With B2GP-PLYP-D3(BJ)//ωB97X-D3(BJ), we obtain for gaseous MoMeCl4 (name: tetrachloro(methyl)molybdenum) (remark: not checked against measurements) an ionisation energy (vertical) of 8.56 eV, an ionization energy (adiabatic, cation rearranged) of 8.20 eV, a VEA of 3.09 eV, an adiabatic electron affinity EA_ad of 3.55 eV and a negative-ion vertical detachment energy of 3.71 eV.

With r²SCAN with semicore states, we obtain for an O atom (bonded to 1 In and 3 Zn at 1.91 to 2.09 Å) in amorphous oxide of In and Zn in the atomic ratio 1:2 (defect-free, quenched sample 1) (remark: such values missed their lab check; a learned potential made the glass) a C_Q(¹⁷O) of 1.84 MHz.

Calculations on the etch step (*CH2)(*O)2SiF + H(g) → (*O)2SiF• + *CH3 (H• breaking the Si-C back bond, from the C side; CH2 in place of one of the site's O neighbours) on OH-covered SiO2 (101) surface (α-cristobalite model) with 4.9 (Si-O)3Si-OH groups per nm² (1.63 nm² cell) with ωB97M-V//r²SCAN+rVV10 (remark: r2SCAN+rVV10 missed its lab check on barriers; semilocal DFT tends to lower or remove radicals' barriers; the product probably lies well above its usual form) yield a reverse activation energy of 1.25 eV.

Calculations on the etch step *Hf + *NH2 + HF(g) → *Hf-F + NH3(g) (HF turning NH2 into NH3) on aminated monoclinic HfO2(001), with 3.8 bridging NH2 and 3.8 bridging OH per nm² (1.06 nm² cell) with r²SCAN+rVV10 (remark: not checked against measurements; the surface is metastable, as it has a lower form) yield an adsorption energy of the reactant in the initial state, negative when bound of -0.47 eV, an energy of reaction between the separated reactants and the separated products of -0.30 eV, an overall reaction energy at the most favorable site found, separated reactants to separated products of -1.10 eV and an energy of the adsorbed products relative to the separated reactants, before desorption of -1.54 eV.

With LAK with a full core hole on r²SCAN geometries, we obtain for an O atom (neighbours Ga at 1.78 Å (which has 3 O), Ga at 1.90 Å (4 O), In at 2.26 Å (5 O); 2.83 Å from the defect) at an O vacancy (charge +2; the missing O was bonded to 1 In, 1 Ga and 2 Zn; nearest metals In at 2.2 Å, Ga at 2.4 Å, Zn at 2.4 Å, Zn at 2.5 Å and In at 3.6 Å) in InGaZnO4 (amorphous, quench rate = 270 K/ps) (1 eV broadening, energy scale calibrated to ZnO's measured peak) (remark: not checked against measurements; a learned potential made the glass) a maximum cross-section σ_max of the 1st of 4 O K-edge absorption peaks of 0.39 Mb, an O K-edge XAS peak cross-section (peak 2 of 4) of 0.84 Mb, a maximum cross-section of the 3rd of 4 peaks in the O K-edge absorption spectrum of 0.99 Mb and an O K-edge XAS peak cross-section (peak 4 of 4) of 0.43 Mb.

Calculations on dmbd adsorbed on Ru(10-15) (dmbd: 2,3-dimethylbutadiene) with RPBE//rev-vdW-DF2 (remark: the same calculation in rev-vdW-DF2 missed its lab check) yield a binding energy to the surface (negative if bound) of -1.66 eV and an energy of formation from CH4(g) and H2(g) of 4.85 eV.

With B3LYP-D4/C-PCM, we obtain for the rupture of the Si–N linkage of SiF3-NHSiH3, a molecular model of silicon nitride, by HF together with HCl in aqueous medium (3 further explicit waters, etchant at 1 mol/L, its parts already together, associative path) (remark: this method missed its lab check; ωB97M-V's Si-N barriers are far below those from measured etch rates) an increase in Gibbs energy at 25 °C across the pair of points setting the barrier in ωB97M-V of 58.2 kJ/mol.

Calculations on P on Si's site next to P on Si's site in β-Si3N4 [P63/m] (charge +1, spin 1/2, about C1 symmetry, nucleus: Si with 4 N at 1.72 to 1.73 Å, 2.89 Å from the atom with the most spin) with DD-PBE0 on HSE06 geometries (remark: this charge is never the stable one) yield a site spin magnetisation (Voronoi-cell integration) of 0.031 electrons.

With optB88-vdW//rev-vdW-DF2, we obtain for the reaction Al(N(CH3)2)(CH3)* → Al(CH3)* + N(CH3)2* on Mo(111) (remark: this method puts whole depositions too far uphill) a reaction energy at infinite separation of the adsorbed species of 0.13 eV.

Calculations on the reaction Mo(C6H6)2 → Mo(C6H6)* + C6H6 on dimerized Si(100)-(2×1) surface saturated with one H atom per dimer atom (1.18 nm² cell, gas at 10 Pa) with transition-state theory on rev-vdW-DF2//r²SCAN+rVV10 (remark: not checked against measurements; other bonds change too) yield an Arrhenius activation energy for desorption of the gaseous product at 250 °C of 0.25 eV and a base-10 logarithm of the product desorption rate constant in s⁻¹ at 250 °C of 12.7.